Simulation summary

orthorhombic Sb2Se3 [Pnma], Si on Sb's site, on the 4c site with 5 Se neighbours at a mean 2.84 Å
functional: DFT-HSE06
remark: a lower state may be missing; not checked against measurements
highest stable charge: 1 e

2H-molybdenum diselenide, point defect Taᵢ
functional: DD-RSH-CAM
remark: a lower state may be missing; a charge may not be stable; a further charge may be stable; this method missed its lab check
highest stable charge: 3 e

α-aluminium oxide, point defect P_O
functional: DFT-HSE06
remark: the carriers may be the host's own; a charge may not be stable; not checked against measurements
highest stable charge: 7 e

c-indium sesquioxide, point defect Zn_In, on the 24d site with 6 O neighbours at a mean 2.19 Å
functional: DFT-HSE06
remark: not checked against measurements
highest stable charge: 2 e
lowest stable charge: -1 e

HfZrO4 [P-1], interstitial C, an ordered alloy
functional: r2SCAN with HSE06 band edges
remark: a further charge may be stable; a lower state may be missing
highest stable charge: 4 e
lowest stable charge: 0.00 e

wurtzite aluminum nitride [P6₃mc, #186], point defect Co_Al
functional: DD-RSH-CAM
remark: this method missed its lab check
highest stable charge: 1 e
lowest stable charge: -1 e

tetragonal GeSi₃ [P4̄m2, #115], point defect Ir_Ge, an ordered alloy
functional: DD-RSH-CAM
remark: this method missed its lab check
highest stable charge: 1 e
lowest stable charge: -1 e

CuAu-I AlAs₂Ga, point defect Liᵢ, an ordered alloy
functional: r2SCAN with HSE06 band edges
remark: a lower state may be missing
highest stable charge: 1 e
lowest stable charge: 0.00 e

3C-SiC [F-43m], Re on Si's site
functional: DFT-HSE06
highest stable charge: 2 e
lowest stable charge: 0.00 e

diamond-cubic Ge [Fd-3m], Cu on Ge's site
functional: DD-RSH-CAM
remark: a further charge may be stable; this method missed its lab check
highest stable charge: 0.00 e

diamond (carbon), point defect Moᵢ
functional: DD-RSH-CAM
remark: a lower state may be missing; this method missed its lab check
highest stable charge: 1 e
lowest stable charge: -1 e

rhombohedral barium titanium oxide, point defect Sr_Ti
functional: DFT-HSE06
remark: a further charge may be stable
highest stable charge: 0.00 e
lowest stable charge: -2 e